First-principles data

1. kesterite Cu₂ZnGeTe₄, point defect Sc_Zn, on 1 of 4 sublattice sites: HSE substitution energy E_sub -0.67 eV